Calculated properties

1. cubic Mg2Sn, P = 1 GPa: PET-OMAD-S (machine-learned potential) bulk modulus K 46 GPa [expt.: Mg2Sn (Fm-3m) at ambient pressure: bulk modulus = 41 GPa]